Computed values

Formula & Space group & Method & Result \\
\hline
Ga2AlCrO6 & R3 & r²SCAN+U & mean Bader charge (Ga) 1.99 e; mean Bader charge (Al) 2.59 e; mean Bader charge (Cr) 1.88 e; mean Bader charge (O) -1.41 e \\
Zr$_3$Ni$_5$ & P4/mmm & DFT (r2SCAN) & mean Bader charge (Zr) 1.46 e; mean Bader charge (Ni) -0.88 e \\
Mg$_2$NiPd & P4/mmm & DFT (r2SCAN) & mean Bader charge (Mg) 1.57 e; mean Bader charge (Ni) -1.55 e; mean Bader charge (Pd) -1.60 e \\
Hf$_2$TiPt$_4$Sb$_4$ & I-42m & DFT (r2SCAN) & mean Bader charge (Hf) 1.82 e; mean Bader charge (Ti) 1.57 e; mean Bader charge (Pt) -1.45 e; mean Bader charge (Sb) 0.15 e \\
KCuMgCl5 & C2/c & r²SCAN+U+rVV10 & mean Bader charge (K) 0.87 e; mean Bader charge (Cu) 1.02 e; mean Bader charge (Mg) 1.74 e; mean Bader charge (Cl) -0.73 e \\
Pt$_5$InSi & P4/mmm & DFT (r2SCAN) & mean Bader charge (Pt) -0.56 e; mean Bader charge (In) 1.16 e; mean Bader charge (Si) 1.65 e \\
Mg$_6$PtAg & R-3m & DFT (r2SCAN) & mean Bader charge (Mg) 1.41 e; mean Bader charge (Pt) -4.87 e; mean Bader charge (Ag) -3.57 e \\
La5IrAu2N & Cmc21 & DFT (r2SCAN) & mean Bader charge (La) 1.43 e; mean Bader charge (Ir) -1.91 e; mean Bader charge (Au) -1.76 e; mean Bader charge (N) -1.73 e \\
PuCoBC & P4/nmm & DFT (r2SCAN) & mean Bader charge (Pu) 1.73 e; mean Bader charge (Co) -0.10 e; mean Bader charge (B) 0.29 e; mean Bader charge (C) -1.91 e \\
Zr$_8$C$_3$ON$_4$ & R-3m & DFT (r2SCAN) & mean Bader charge (Zr) 1.98 e; mean Bader charge (C) -2.19 e; mean Bader charge (O) -1.51 e; mean Bader charge (N) -1.94 e \\
LiY$_4$ZnAl$_2$ & R-3m & DFT (r2SCAN) & mean Bader charge (Li) 0.83 e; mean Bader charge (Y) 1.32 e; mean Bader charge (Zn) -1.30 e; mean Bader charge (Al) -2.41 e \\
SrScS$_2$F & P4/mmm & DFT (r2SCAN) & mean Bader charge (Sr) 1.60 e; mean Bader charge (Sc) 2.00 e; mean Bader charge (S) -1.39 e; mean Bader charge (F) -0.82 e \\
La$_3$Pd$_6$Al$_2$ & Im-3m & DFT (r2SCAN) & mean Bader charge (La) 1.33 e; mean Bader charge (Pd) -1.01 e; mean Bader charge (Al) 1.07 e \\
La$_3$Mg$_2$Sn$_4$ & C2/m & DFT (r2SCAN) & mean Bader charge (La) 1.36 e; mean Bader charge (Mg) 1.45 e; mean Bader charge (Sn) -1.74 e \\
SrAg$_{10}$Zn$_2$ & Fmmm & DFT (r2SCAN) & mean Bader charge (Sr) 1.43 e; mean Bader charge (Ag) -0.18 e; mean Bader charge (Zn) 0.18 e \\
C$_5$H$_5$CoN$_5$O$_3$ & P-1 & r²SCAN+rVV10 & mean Bader charge (Co) 1.39 e; mean Bader charge (C) 0.80 e; mean Bader charge (O) -1.26 e; mean Bader charge (N) -0.66 e; mean Bader charge (H) 0.35 e \\
ZrPtAu & Cmcm & DFT (r2SCAN) & mean Bader charge (Zr) 1.88 e; mean Bader charge (Pt) -1.14 e; mean Bader charge (Au) -0.75 e \\
ordered Ta$_{0.25}$Nb$_{0.75}$C & Cmmm & DFT (r2SCAN) & mean Bader charge (Ta) 2.03 e; mean Bader charge (Nb) 1.84 e; mean Bader charge (C) -1.89 e \\
La$_2$ZnO$_4$ & Pnma & DFT (r2SCAN) & mean Bader charge (La) 2.14 e; mean Bader charge (Zn) 1.16 e; mean Bader charge (O) -1.36 e \\
Pt$_2$ZnIn & P4/mmm & DFT (r2SCAN) & mean Bader charge (Pt) -0.77 e; mean Bader charge (Zn) 0.67 e; mean Bader charge (In) 0.86 e \\
CrAsO$_4$ & Imma & r²SCAN+U & mean Bader charge (Cr) 1.95 e; mean Bader charge (As) 2.84 e; mean Bader charge (O) -1.20 e \\
LaCuAgSi$_2$ & I-4m2 & DFT (r2SCAN) & mean Bader charge (La) 1.53 e; mean Bader charge (Cu) -0.16 e; mean Bader charge (Ag) -0.48 e; mean Bader charge (Si) -0.44 e \\
Li$_2$CoGaF$_8$ & Cmmm & r²SCAN+U & mean Bader charge (Li) 0.92 e; mean Bader charge (Co) 1.99 e; mean Bader charge (Ga) 2.20 e; mean Bader charge (F) -0.75 e \\
CsTmMo$_2$O$_8$ & P-3m1 & DFT (r2SCAN) & mean Bader charge (Cs) 0.91 e; mean Bader charge (Tm) 2.31 e; mean Bader charge (Mo) 2.73 e; mean Bader charge (O) -1.09 e \\